According to dielectric-dependent r2SCAN hybrid on r2SCAN geometries, Fe on B's site at the B core of the 30° Shockley partial in BAs in F-43m (Burgers vector 1/6⟨112⟩, line along ⟨110⟩, glide plane (111), core structure: glide set, with its core atoms paired along the line, one defect per 13.5 Å of line) (remark: the same calculation in r2SCAN missed its lab check in Si) has an Eb to the dislocation (Eb > 0 attractive), EF at midgap, q_core = 0, q_bulk = -1 of 1.02 eV.
According to DD-PBE0 on HSE06 geometries, substitutional scandium on the hafnium site next to substitutional yttrium on the hafnium site in monoclinic HfO2 in #14 (charge -1, spin 1/2, about C1 symmetry, nucleus: Hf with 7 O at 2.03 to 2.22 Å, 2.22 Å from the atom with the most spin) (remark: this charge is never the stable one; the isotropic part lacks core polarization) has an isotropic component of the ¹⁷⁷Hf hyperfine tensor of -14.3 MHz and an axial part (A∥ − A_iso)/2 of the ¹⁷⁷Hf hyperfine tensor of -0.64 MHz.
According to r2SCAN, B at the Mo(110)/β-Si3N4(0001) coincidence interface (one solute atom per 1.05 nm², matched at 15:2 surface cells, rotated by 19.5°, Si3N4 strained by 3.6% and 1.5%) (remark: not checked against measurements; an idealized interface, with no sites tried inside the Si3N4) has a solute trapping energy at the most stable trap site relative to an interstitial site in bulk Mo, negative if trapped of -2.08 eV.
According to PBEsol on HSE06 geometries, F on O's site next to Ti on Ga's site in beta-Ga2O3 in C2/m (charge +1, spin 1/2, on the O site with 3 Ga at a mean 1.91 Å and the Ga site with 6 O at a mean 2.00 Å, about C1 symmetry, nucleus: Ga with 4 O at 1.83 to 1.88 Å, 3.45 Å from the atom with the most spin) (remark: rough, as it's sensitive to the k-mesh; the isotropic part lacks core polarization) has a ⁶⁹Ga isotropic hyperfine coupling of 20.8 MHz and an anisotropic part (A∥ − a_iso)/2 of the ⁶⁹Ga hyperfine interaction of 0.50 MHz.
At the PBEsol on HSE06 geometries level, S on O's site next to Zr on Si's site in alpha-quartz SiO2 in P3221 (charge -1, spin 1/2, about C1 symmetry, nucleus: O with 2 Si at 1.62 Å, 3.3 Å from the atom with the most spin) shows an isotropic ¹⁷O hyperfine constant A_iso of -17.6 MHz, an anisotropic part b of the ¹⁷O hyperfine interaction (A∥ = a_iso + 2b) of -0.48 MHz, a quadrupolar coupling constant χ of oxygen-17 of -5.02 MHz and a Voronoi atomic spin population ρ of 0.017 electrons.
At the rev-vdW-DF2 level, the band of the bend of CH bonded to two C and two Ru (mixed with the bend of CH bonded to two C and Ru; the highest in wavenumber of 3 such; one mode per cell) at the reacting site after the step RuCp2 → C10H9Ru* + H* (RuCp2 dissociates at a C-H bond of a ring) on Ru(0001) with no preadsorbed species (1.0 nm² cell) (remark: such values missed their lab check in r2SCAN+rVV10; the product may have lower forms) shows a harmonic frequency ω of 1214 cm⁻¹.
According to r2SCAN+rVV10, the band of the skeletal bend at N bonded to two C, Ge and Hf (mixed with the skeletal bend at Ge bonded to three Ge and N; skeletal bend at CH2 bonded to C and N; the 3rd highest in wavenumber of 3 such; one mode per cell) at the reacting site after the step Hf(NEtMe)4 → Hf(NEtMe)3* + NEtMe* on bare Ge(100), with buckled dimers (p(2×2)) (1.3 nm² cell) (remark: the product may have lower forms) has a contribution of the assigned motion to the band of 24 %.
At the transition-state theory with Eckart tunneling on ωB97M-V//ωB97X-D3(BJ) level, the gas-phase conversion of TiI4 to TiBrI3 via protonolysis by HBr with release of HI (remark: this method missed its lab check on rates) shows a log₁₀[k∞(100 °C)/(cm³ molec⁻¹ s⁻¹)] of -20.8, a log₁₀[k∞(200 °C)/(cm³ molec⁻¹ s⁻¹)] of -18.9, a log₁₀[k∞(300 °C)/(cm³ molec⁻¹ s⁻¹)] of -17.6 and a log₁₀[k∞(400 °C)/(cm³ molec⁻¹ s⁻¹)] of -16.7.
At the ωB97M-V/C-PCM//B3LYP-D4 level, the aqueous reaction of H3PO4 with SiF3–N(SiH3)2 (a molecular model of silicon nitride) to cleave the Si–N linkage (1 further explicit water, etchant at 1 mol/L, associative path) (remark: this method missed its lab check) shows a relative Gibbs energy of the post-reaction complex (25 °C, separated reactants as zero) of -18.8 kJ/mol.
According to rev-vdW-DF2 on r2SCAN+rVV10 geometries, the reaction La-O + NH3 → La-NH2 + H-O of one molecule with one La-O bond in La2O3 with an amorphous structure (at one 2.46 Å bond picked as typical, with the attacked La bonded to 7 O, and the leaving O to 4 La at angles of 104°, 106° and 135° to the bond) (remark: not checked against measurements; a learned potential made the glass; other bonds change too; the search is unsure in glasses with a metal; includes a lasting rearrangement of the glass) has an encounter complex energy relative to the infinitely separated molecule and glass of -0.30 eV.
At the PBEsol on HSE06 geometries level, substitutional gallium on the aluminum site next to substitutional oxygen on the nitrogen site in w-AlN (charge 0, spin 1/2, about Cs symmetry, nucleus: Al with 4 N at 1.87 to 1.90 Å, 3.09 Å from the atom with the most spin, mean of 2 alike) (remark: this charge is never the stable one) shows a quadrupole coupling constant CQ(²⁷Al) of 1.92 MHz and a Voronoi atomic spin population ρ of 0.010 electrons.
According to DD-RSH-CAM, substitutional copper on the germanium site in hexagonal GeO2 (remark: less sure for a partly filled d or f shell; the host's gap may be too wide; this method missed its lab check) has a (0/-1) charge transition level above the VBM of 4.15 eV, a (0/-1) charge transition level below the CBM of 4.23 eV, a (-1/-2) charge transition level above the VBM of 5.34 eV and a (-1/-2) charge transition level below the CBM of 3.03 eV.
At the r2SCAN level, an O atom (bonded to 2 In and 2 Ga; 3.90 Å from the defect) at an O vacancy holding one H (charge -1; as H on metal; the missing O was bonded to 1 In, 1 Ga and 1 Zn; nearest metals In at 1.9 Å, Ga at 2.0 Å, Zn at 2.4 Å, In at 2.5 Å and Ga at 3.0 Å) in amorphous In-Ga-Zn oxide (In:Ga:Zn = 3:2:1) (remark: such values missed their lab check; a learned potential made the glass; it may ionize in a larger cell; metals trap two of the electrons, and in HSE06 such forms are almost never as stable as charge +1; includes a lasting rearrangement of the glass) shows a ¹⁷O C_Q of -3.04 MHz and a quadrupolar asymmetry parameter ηQ of 0.83.
According to a mean-field microkinetic model on r2SCAN+rVV10//rev-vdW-DF2 (worse than guessing on published processes), thermal ABC-type ALD of NiAl (A = Ni(CH2CHCH2)2, B = Al(CH3)2Cl, C = H2) on Al-terminated NiAl(100) (doses: 10 Pa for 2 s then 100 Pa for 10 s then 100 Pa for 10 s, with 5 s purges) (remark: this model missed its lab check; growth from the precursor alone may be false; the model has no sink for the precursor's carbon, so any that stays limits growth; no growth of NiAl; that may be false, as this functional puts deposition too far uphill) has a net growth per cycle (GPC) of Al at 100 °C of 0.00 atoms/nm² and a net growth per cycle (GPC) of Ni at 100 °C of 0.00 atoms/nm².
At the r2SCAN+rVV10 on r2SCAN geometries level, an extra Ir atom in OSG (SiCOH) with a methyl group on every Si (Fermi level at mid-gap) (remark: not checked against measurements; the glass is a bond-switching model) shows an energetically favored charge state of 0.00 e.
At the r2SCAN+rVV10//rev-vdW-DF2 level, the reaction Ru(acac)3* → Ru(acac)2* + acac* on Al-terminated RuAl(100) precovered with 2.5 CH3 per nm² (1.61 nm² cell, acac: acetylacetonate) (remark: the same calculation in rev-vdW-DF2 missed its lab check on clean surfaces' barriers; DFT didn't follow the whole path) shows an activation energy from the adsorbed reactant of 0.17 eV.
At the r2SCAN with half a core hole level, an O atom (neighbours Zn at 1.94 Å (which has 4 O), Zn at 1.95 Å (5 O), Zn at 1.96 Å (4 O), Zn at 2.02 Å (4 O)) in amorphous In-Ga-Zn oxide (In:Ga:Zn = 2:1:2) (defect-free, quenched sample 5, 1 eV broadening, energy scale calibrated to ZnO's measured peak) (remark: such values missed their lab check; a learned potential made the glass) shows an oxygen K-edge photoabsorption onset (defined by σ reaching 0.25 Mb) of 532.62 eV, an O K-edge XAS intensity-weighted average energy (IWAE, 528–548 eV) of 538.99 eV, a position of the 1st of 3 absorption peaks at the O K edge of 535.8 eV, an absorption peak position E_peak at the O K edge (peak 2 of 3) of 538.0 eV and an energy position of peak 3 of 3 in the O K-edge absorption spectrum of 542.6 eV.
According to r2SCAN+rVV10, single Fe atom on suspended monolayer h-BN with a six-atom nanopore (one ring missing), 6 rim atoms each saturated by one H (at the transition state for passing through) has a shortest Fe–B distance d_min of 2.42 Å and a ΔE_def(sheet) of 1.27 eV.
According to rev-vdW-DF2, AlH(CH3)2 on Al-terminated θ-CuAl2(001) at an hfac precoverage of 2.2 per nm² (1.83 nm² cell, hfac: hexafluoroacetylacetonate) (remark: the layer rearranges into a lower form than its reference; the search may have missed a lower arrangement of the layer) has a ΔΦ (after minus before adsorption) of -0.13 eV and a highest adsorbate normal-mode frequency (harmonic approximation) of 3040 cm⁻¹.
According to HSE06, substitutional titanium on the hafnium site next to the silicon vacancy in HfSiO4 in #141 (in its lowest form at each charge) (remark: the supercell may bias an open shell's anisotropy; not checked against measurements) has a dΔE_f/dε for (001) in-plane biaxial strain (positive in tension), q = -1, εF = 0 at the VBM of -3 meV/%, a lowest slope of formation energy vs. tensile strain among defect orientations, uniaxial stress along [100], charge -1, Fermi level at the valence band maximum of -30 meV/% and a maximum strain derivative of the defect formation energy over orientations, uniaxial tension along [100], charge state -1, Fermi level at the VBM of 27 meV/%.
At the r2SCAN + harmonic transition-state theory level, a Ge dangling bond back-bonded to three Si atoms near the SiO2/relaxed Si0.75Ge0.25(001) interface (0.5 Å into the Si0.75Ge0.25 from interface 2, total charge +1, reaction: Ge-H + H in a bond of the channel → bare Ge + H2) (remark: one path at one site in one model; may include a change elsewhere in the stack; only H's modes are counted; no tunnelling; the same calculation in HSE06 missed its lab check) shows a reverse H/D kinetic isotope effect at 125 °C of 3.5 and a reverse H/D kinetic isotope effect at 400 °C of 2.5.
At the optB88-vdW on rev-vdW-DF2 geometries level, an ordered monolayer of the thiol C12H10S (R-SH → RS* + ½ H2, R = biphenyl-4-yl) on bare (111)-oriented aluminum surface (4.84 molecules per nm², 2 per cell) (remark: not checked against measurements; noisy by about 0.05 eV) shows a substrate work function before coating of 4.21 eV.
At the HSE06 on r2SCAN+rVV10 geometries level, a freestanding (100)-oriented nonpolar Pbcn ZrO2 thin film with a thickness of 6 cation layers (indexed on a 5.0 × 5.6 × 5.2 Å cell, bare) (remark: not checked against measurements; the Pbcn crystal isn't quite a minimum; it may have no barrier to the lower form; only metastable; the k-mesh can miss a band edge) shows an ionisation energy I (mean of top and bottom faces) of 7.78 eV and an electron affinity χ (two-surface average) of 2.98 eV.
According to RPBE at r2SCAN's lattice, substitutional sulfur on the carbon site next to substitutional vanadium on the silicon site in 4H-SiC (4H polytype, charge +1, C3v symmetry, atom: the defect's S, with 3 Si and 1 V as neighbours) has an Einstein wavenumber ν̃_E in the stiffest direction with the remaining atoms held fixed of 399 cm⁻¹.
At the HISS level, a Ga vacancy near the GaAs(110)/HfO2 interface (3.3 Å into the GaAs from interface 2, the lower (110) face of GaAs against HfO2, at a site bonded to 4 As) (remark: one site in one model; a metastable level in HSE06; the defect moves or rebonds away from this site; the same calculation in HSE06 missed its lab check) shows a +1/0 trap level above the GaAs valence band edge of 1.03 eV.
According to r2SCAN+rVV10, the band of the umbrella of CH3 bonded to Si (3 modes per cell) at the reacting site after the step O-H* + SiMe3(NMe2) → O-SiMe3* + HNMe2 on (110) face of GaAs whose topmost Ga atoms each carry one OH and whose topmost As atoms each carry one H (1.4 nm² cell) (remark: the product may have lower forms) has a harmonic vibrational frequency (intensity-weighted average) of 1255 cm⁻¹ and a harmonic wavenumber ν̃ of the deuterated analogue (D instead of H) of 1001 cm⁻¹.
At the r2SCAN molecular dynamics level, the recoil ejection of SiHCl2 from the surface of Si(110) surface capped with one H per outermost atom and then modified by adding HCl at an areal density of 2.4 nm⁻² (kick along the outward normal to the group SiHCl2 as a whole, which has 1 Si-Si bond to the surface and whose Si lies 1.19 Å below the highest atom, 1.25 nm² cell at 0 K, one trajectory after a recoil of 6.352 eV, the departing fragment being the kicked atoms with any ligands that hung on them, less any that have broken away) shows a normal kinetic energy of the departing fragment at 16.19 fs of 5.60 eV, a normal kinetic energy of the departing fragment at 31.59 fs of 4.58 eV, a normal kinetic energy of the departing fragment at 49.19 fs of 3.54 eV, a normal kinetic energy of the departing fragment at 68.99 fs of 2.71 eV, a normal kinetic energy of the departing fragment at 93.19 fs of 2.36 eV and a normal kinetic energy of the departing fragment at 117.39 fs of 1.91 eV.
According to ωB97M-V/C-PCM//B3LYP-D4, the aqueous scission of the silicon–nitrogen bond in SiF3-NHCH3 (a molecular model for SiCN) by HF in the presence of H3O⁺ (3 further explicit waters, etchant at 1 mol/L, its parts already together, associative path) (remark: this method missed its lab check; no saddle was found, so a constrained structure stands in for it; in ωB97M-V/SMD it lies below a neighboring minimum, so is no barrier from that side) has an activation free energy from the separated reactants to the first transition state (Si–O bond formation) at 25 °C of 25.8 kJ/mol.
According to r2SCAN, (111) cleavage through a layer of substitutional Mn on Cu sites in Cu in #225 (18.09 Mn per nm² or 1 per primitive cell of the plane, neutral cell, cut between atomic planes 2.06 Å apart, with Mn in the crystal before cleaving) has a Mn Bader charge of 0.25 e, a nearest-neighbour Mn-Mn distance of 2.527 Å, a Mn magnetic moment of 3.29 μ_B and a dilation normal to the plane of the sheet of 0.23 Å.
At the HISS level, substitutional osmium on the gallium site in zinc-blende GaP (net spin 1 μB at charge 0 and 2 μB at charge -1) (remark: the spin is unsure; this method missed its lab check) shows a (0/-1) charge transition level above the VBM of 1.68 eV and a (0/-1) charge transition level below the CBM of 0.87 eV.
According to r2SCAN+rVV10, a top Al atom (originally bonded to 3 F and 3 O) carrying 2 CH3CN on fluorinated α-Al2O3(0001), with 10.2 F per nm² (in a rebuilt form of the surface, 1.37 nm² cell) (remark: a state may be metastable; the surface has many rebuilt forms, and lower ones may exist) has a Bader charge q of the aluminum atom of 2.61 e, a Q_Bader(ligands, total) of 0.07 e, an outward displacement Δz of the aluminum atom of 0.11 Å, a bond length from the Al atom to its nearest bonded surface atom of 1.77 Å and a CN of Al to the surface (remaining bonds, excluding ligands) of 4.
According to r2SCAN ΔSCF on HSE06 geometries, a Zr atom (bonded to 7 O at 2.10 to 2.35 Å; 3.8 Å from the defect's centre; 1.3 Å into the orthorhombic Hf0.5Zr0.5O2 from the interface) at an O vacancy with added N (charge +5; 1.4 Å into the amorphous SiO2 from the interface) in a stack of orthorhombic Hf0.5Zr0.5O2(100) film on an amorphous SiO2 substrate (remark: atoms' shifts narrowly missed their lab check; one small model of the interface; the alloy is an ordered stand-in; includes a wider rearrangement of the stack; atoms move off their sites; a final state kept from drawing electrons into an empty level) has a Zr 3d core-level shift relative to the same atom in the defect-free structure of 1.73 eV.